DFT results

V_O–2F complex near the interface of m-HfO2(001) on a-SiO2, within monoclinic HfO2, 0.7 Å away from interface no. 1 by r2SCAN meta-GGA (remark: one site in one model; includes a wider rearrangement of the stack; involves a charge at which the stack's own anions bond to each other; the same calculation in HSE06 missed its lab check) => (+2/0) charge transition level above the VBM of monoclinic HfO2 0.44 eV
zinc blende ZnO with Na on 4.17% of the cation sites and Ga on 4.17% of the cation sites, stress-free, one quasi-random Zn44Na2Ga2O48 cell by HSE06 on r2SCAN+rVV10 geometries (remark: not checked against measurements) => energy difference from the wurtzite phase, E − E_wurtzite 33.3 meV per formula unit